Simulation summary

Calculations on the gas-phase reaction Sn(acac)2 → Sn(acac) + acac (acac: acetylacetonato) with PBE0-D3(BJ) (remark: not checked against measurements) yield a bond dissociation enthalpy at 298 K of 336.8 kJ/mol and a reaction entropy at a temperature of 298 K and a pressure of 1 bar of 212 J/(mol K).

Calculations on Al at the Σ3 (112)[1-10] symmetric tilt grain boundary in fcc Ir (substituting for Ir, 2.76 solute atoms per nm²) with r²SCAN + Landauer transport (remark: this method missed its lab check on pure metals' clean boundaries; may not be converged) yield an impurity-induced excess boundary resistance (resistance × area) of 0.149 fΩ m², an areal resistance of 0.724 fΩ m², a mean electron reflection probability of 59.1 % and an areal Landauer conductance of 0.8169 ×10¹⁵ S/m².

Calculations on bis(tert-butylimido)bis(dimethylamido)molybdenum adsorbed on hydroxylated ZrO2(-111) in the monoclinic phase, with 4.5 bridging OH/nm² (1.33 nm² cell) with rev-vdW-DF2//r²SCAN+rVV10 (remark: not checked against measurements; includes a rearrangement of the surface) yield a ΔE_ads for the molecularly adsorbed state (negative = stable) of -1.67 eV.

With TASK on r²SCAN geometries, we obtain for P-4m2 Si3Ge with 2.08% of the Ge atoms replaced by P (2.5×10²⁰ cm⁻³) (ordered alloy, periodic array of neutral dopants, at the undoped r2SCAN lattice, no spin-orbit coupling) (remark: not checked against measurements) a VBM energy of the doped crystal relative to the pristine VBM, after alignment at the host cores of -0.017 eV, a spectral weight retained by the valence band edge of 98 %, an atom-projected weight of P at the valence band edge EV of 0.3 %, a shift of the conduction band minimum on doping, referenced to the host atomic cores of -0.048 eV, a spectral weight PKm(k) of the conduction band edge state of 99 % and a P contribution to the conduction band minimum of 1.8 %.

With r2SCAN meta-GGA, we obtain for a Ga atom (bonded to 4 O; to 5 O without the defect; 2.28 Å from the defect) at an O vacancy holding two H (charge 0; as two H on metals; the missing O was bonded to 2 In, 1 Ga and 1 Zn; nearest metals In at 2.1 Å, In at 2.1 Å, Ga at 2.3 Å, Zn at 2.8 Å and Ga at 3.3 Å) in amorphous phase of In-Ga-Zn-O with 3:1:2 cation stoichiometry (remark: such values missed their lab check; a learned potential made the glass; includes a lasting rearrangement of the glass) a ⁷¹Ga quadrupole coupling C_Q (eQV_zz/h) of 14.8 MHz and an asymmetry parameter η of the electric field gradient tensor of 0.37.

Calculations on substrate-free 1L 2H-MoS2 containing an intralayer B interstitial with rev-vdW-DF2 (remark: the same atoms are lower as another defect; such values missed their lab check) yield a trap level Et − Ev (0/+) of 1.00 eV, a donor ionization energy (0/+) of 0.73 eV, an ε(+1/0) vs. vacuum of -5.16 eV, an acceptor ionization energy (−/0) of 1.51 eV, a trap depth Ec − Et (−/0) of 0.22 eV and an ε(0/-1) vs. vacuum of -4.65 eV.

Calculations on RuO(OH)* dissociation into RuO* and OH* on Ru(10-15) with RPBE//rev-vdW-DF2 (remark: this method puts whole depositions too far uphill) yield a ΔrE for separately adsorbed species of -0.54 eV.

Calculations on the reaction Al* + F* + HCl(g) → AlCl* + HF(g) at a top Al atom (originally bonded to 3 N and 3 F) on AlN(0001), with three F for every four top Al atoms (1.33 nm² cell) with rev-vdW-DF2//r²SCAN+rVV10 (remark: not checked against measurements; the polar slab has an unscreened field) yield a reaction energy of ligand uptake of -0.02 eV.